DFT results

Task: estimate the r2SCAN+rVV10 result for a C atom (bonded to H and 3 C; one of 3 alike) of intact adsorbed Al(iBu)3 on hydroxylated α-cristobalite SiO$_{2}$(101) (single silanols, 4.9 OH/nm²) (coverage 0.61 per nm²).
Answer: bond length C-H 1.10 Å, shortest bond length C-C 1.53 Å, longest bond length C-C 1.54 Å and height above the adsorbate-free surface's top heavy atom 3.0 Å